Q: What does optB88-vdW//r²SCAN+rVV10 give for the reaction OH* + MeSH → SMe* + H2O (MeSH = methanethiol) on a-SiO₂ with an OH site density of 4.1 sites/nm² (1.45 nm² supercell) (remark: r2SCAN+rVV10 missed its lab check on barriers; one patch of a glass that a learned potential made; the adsorbed and transition states count from slightly different forms of the surface; the reference surface relaxed to a lower form; the slab has a lower form)?
A: The Ea from the adsorbed state is 1.85 eV.

Q: What does r²SCAN+rVV10 give for the reaction Cl* + H* → HCl(g) (recombinative desorption; both atoms leave one Si atom) with both atoms from the first of two neighbouring top atoms that aren't dimerised (SiH-Cl and SiH-H) on Si(001)-2×1, otherwise covered with H, at −3.0% in-plane strain (2.22 nm² surface cell) (remark: this method missed its lab check on barriers)?
A: The reaction barrier is 2.58 eV and the Ea,rev (from adsorbed products) is 0.52 eV.

Task: estimate the rev-vdW-DF2//r²SCAN+rVV10 result for the reaction SiCl2(g) + Cl* → SiCl3* (insertion in a surface bond) at a surface Ge atom next to Ge on Si(001)-(2×1):Cl (2.36 nm² surface cell) (remark: not checked against measurements).
Answer: activation barrier from the adsorbed state 0.22 eV, ΔE‡ measured from the infinitely separated reactants -0.07 eV, Ea,rev 1.59 eV and maximum uphill energy along the reaction pathway, from any state to any later one 0.22 eV

Task: estimate the HSE06-D3(BJ)//r²SCAN+rVV10 result for the reaction AlCl3(g) + NH2* → NH(AlCl2)* + HCl(g) (exchange with a surface group; the two bonds swap partners) at a surface Ga atom on H-passivated GaN(0001), except at the reaction site (3/4 ML H, with an H-terminated Ga neighbour, 1.05 nm² supercell) (remark: not checked against measurements; no saddle was found; the surface rearranged as it relaxed).
Answer: activation barrier from the adsorbed state 2.26 eV and overall reaction barrier, maximum energy rise from any state to a subsequent state, including product desorption 2.26 eV

Task: estimate the HSE06-D3(BJ)//r²SCAN+rVV10 result for the reaction O-H* + Hf(MeCp)2Me2 → O-Hf(MeCp)Me2* + MeCpH (Hf(MeCp)2Me2 = dimethylbis(methylcyclopentadienyl)hafnium) on β-Si₃N₄(0001) surface with OH and NH densities of 6.0 and 6.0 nm⁻², respectively (1.50 nm² supercell) (remark: r2SCAN+rVV10 missed its lab check on barriers; a lower path may exist; the slab has a lower form).
Answer: Ea from the adsorbed state 1.77 eV and transition-state level, with the zero of energy at the separated reactants 0.92 eV